DFT results

| Formula | System | Functional | Remark | Ir-Ir bond length (min) [Å] | Longest Ir–Ir bond length [Å] | Ir–Cl bond length to the adsorbate [Å] |
|---|---|---|---|---|---|---|
| clean Ir(111) surface | surface Ir atom (bonded to 9 Ir, and to Cl of the adsorbate; level with the adsorbate-free surface's top heavy atom; one of 6 alike) beside reacted Cl2 (split into 2 × Cl (on Ir)), coverage 0.98 per nm² | r2SCAN+rVV10 | other products may be lower | 2.63 | 2.79 | 2.48 |